Benchmark for U2Mo (I4/mmm)

### Lattice constant c
| source | value | notes |
|---|---|---|
| r2SCAN meta-GGA | 9.654 Å | calculated |
| experiment | 9.834 Å | γ, C11b |
| experiment | 9.854 Å | MoSi2 type |

### Lattice constant a
| source | value | notes |
|---|---|---|
| r2SCAN meta-GGA | 3.408 Å | calculated |
| experiment | 3.427 Å | MoSi2 type |